According to r²SCAN+rVV10, Sr3GeO [Pnma] has a theoretical density of 4.59 g/cm3, an E_hull (compound itself excluded from the hull) of -22 meV atom⁻¹ and a cohesive energy per atom of 4.19 eV per atom.
According to r2SCAN meta-GGA, CaS2C2N2 [C2/c, monoclinic] has a theoretical density of 2.14 g/cm3, an E_hull (compound itself excluded from the hull) of 193 meV atom⁻¹ and a cohesive energy per atom of 5.20 eV per atom.